{"formula": "TiBr4 adsorbed on the clean W(110) surface", "case": "not dissociated, surface concentration 0.88E14 cm-2", "xc": "r2SCAN+rVV10", "remark": "partly dissociated, with a bond stretched by over 18%; at best metastable, as a reacted form is lower in r2SCAN+rVV10", "min. d(Ti–W), adsorbate Ti to surface W [Å]": 2.55, "min. d(Br–W), adsorbate Br to surface W [Å]": 2.68, "largest change in Br-Ti bond length on adsorption [Å]": 0.627}